LiPt in P-6m2, V_Li^0, cell size N_atoms = 36 by DFT-PBE → average displacement of first-nearest-neighbor atoms away from the defect site -0.043 Å, maximum host-atom displacement Δr_max 0.095 Å
MgCu2-type ScAl2, Al_Sc^0, cell size N_atoms = 24 by DFT (r2SCAN) → average displacement of first-nearest-neighbor atoms away from the defect site 0.006 Å, maximum host-atom displacement Δr_max 0.109 Å
Tl2SiF6 in Fm-3m, V_F^0, cell size N_atoms = 36 by DFT-PBEsol → average displacement of first-nearest-neighbor atoms away from the defect site 0.133 Å, maximum host-atom displacement Δr_max 0.133 Å
Ir2PtNiSi4 in Pm, V_Ir^0 (site 2 of 2), cell size N_atoms = 32 by DFT-PBE → average displacement of first-nearest-neighbor atoms away from the defect site -0.054 Å, maximum host-atom displacement Δr_max 0.125 Å
SiGe3O8 in Immm, V_O^0 (site 1 of 3), cell size N_atoms = 36 by DFT-PBE → average displacement of first-nearest-neighbor atoms away from the defect site -0.043 Å, maximum host-atom displacement Δr_max 0.172 Å
Na2S in Pnma, V_Na^0 (3-fold site), cell size N_atoms = 24 by DFT-PBEsol → average displacement of first-nearest-neighbor atoms away from the defect site 0.164 Å, maximum host-atom displacement Δr_max 0.262 Å
Mg2ZnO3 in P-3m1, neutral Zn vacancy, under +3% of biaxial strain in the (0001) plane ({111} on the underlying cubic axes), 24-atom cell by DFT-PBEsol → average displacement of first-nearest-neighbor atoms away from the defect site 0.109 Å, maximum host-atom displacement Δr_max 0.113 Å
Ti2ZrS6 in P-3m1, V_S^0 (site 1 of 3), cell size N_atoms = 36 by r²SCAN+D3(BJ) → average displacement of first-nearest-neighbor atoms away from the defect site 0.035 Å, maximum host-atom displacement Δr_max 0.035 Å
SrCuSb in P6_3/mmc, Sr_Sb^0, cell size N_atoms = 24 by DFT (r2SCAN) → average displacement of first-nearest-neighbor atoms away from the defect site 0.249 Å, maximum host-atom displacement Δr_max 0.249 Å
MgZn5O6 in R3, V_Zn^0 (site 3 of 3), cell size N_atoms = 24 by DFT-PBE → average displacement of first-nearest-neighbor atoms away from the defect site 0.232 Å, maximum host-atom displacement Δr_max 0.245 Å
Hg2SiO4 in Fddd, V_Hg^0, cell size N_atoms = 28 by PBE+D3(BJ) → average displacement of first-nearest-neighbor atoms away from the defect site 0.150 Å, maximum host-atom displacement Δr_max 0.247 Å
V3CN2 in P-3m1, Vac_C^0, cell size N_atoms = 24 by DFT-PBE → average displacement of first-nearest-neighbor atoms away from the defect site 0.093 Å, maximum host-atom displacement Δr_max 0.107 Å
PdAu4Cu3Sn4 in C2/m, Sn_Cu^0 (site 1 of 3), cell size N_atoms = 36 by DFT (r2SCAN) → average displacement of first-nearest-neighbor atoms away from the defect site 0.113 Å, maximum host-atom displacement Δr_max 0.195 Å
Ni2Zn2SbAs in P4mm, Sb_As^0, cell size N_atoms = 24 by DFT-PBEsol → average displacement of first-nearest-neighbor atoms away from the defect site 0.090 Å, maximum host-atom displacement Δr_max 0.110 Å
BaSrTi2O6 in Pm, Sr_Ti^0, cell size N_atoms = 30 by DFT-PBEsol → average displacement of first-nearest-neighbor atoms away from the defect site 0.240 Å, maximum host-atom displacement Δr_max 0.785 Å
CdZnO2 in P3m1, Cd_Zn^0 (site 2 of 3), cell size N_atoms = 36 by DFT-PBEsol → average displacement of first-nearest-neighbor atoms away from the defect site 0.186 Å, maximum host-atom displacement Δr_max 0.224 Å
Au3AgIn in P3m1, V_Ag^0, cell size N_atoms = 30 by DFT (LDA) → average displacement of first-nearest-neighbor atoms away from the defect site -0.053 Å, maximum host-atom displacement Δr_max 0.232 Å
NaCuAs in P6_3/mmc, V_Na^0, cell size N_atoms = 24 by DFT-PBE → average displacement of first-nearest-neighbor atoms away from the defect site 0.000 Å, maximum host-atom displacement Δr_max 0.025 Å
InAl5P6 in P3m1, V_P^0 (site 2 of 6), cell size N_atoms = 48 by DFT (r2SCAN) → average displacement of first-nearest-neighbor atoms away from the defect site -0.134 Å, maximum host-atom displacement Δr_max 0.361 Å
Hf2ZrTiO8 in Pmm2, Zr_Hf^0 (site 1 of 2), cell size N_atoms = 24 by DFT-PBE → average displacement of first-nearest-neighbor atoms away from the defect site 0.015 Å, maximum host-atom displacement Δr_max 0.021 Å
FeNi4 in I4/m, neutral Fe-on-Ni antisite, 30-atom cell by DFT-PBE → average displacement of first-nearest-neighbor atoms away from the defect site 0.004 Å, maximum host-atom displacement Δr_max 0.053 Å
Ga2SeS in P-6m2, neutral S-on-Se antisite, 72-atom cell by PBE+D3(BJ) → average displacement of first-nearest-neighbor atoms away from the defect site -0.036 Å, maximum host-atom displacement Δr_max 0.040 Å
Zn4TeSe3 in P-43m, V_Zn^0, cell size N_atoms = 32 by DFT (r2SCAN) → average displacement of first-nearest-neighbor atoms away from the defect site -0.113 Å, maximum host-atom displacement Δr_max 0.231 Å
Fe7Ru in Im-3m, neutral Fe-on-Ru antisite, 32-atom cell by DFT-PBEsol → average displacement of first-nearest-neighbor atoms away from the defect site -0.029 Å, maximum host-atom displacement Δr_max 0.029 Å